Computed values

orthorhombic SrY2S4 in Cmcm, No. 63, lithium dopant on a strontium site (LiSr), growth conditions giving the lowest defect formation energy by r2SCAN+rVV10 with HSE06 band edges → ΔHf (EF = E_VBM + Eg/2) 0.86 eV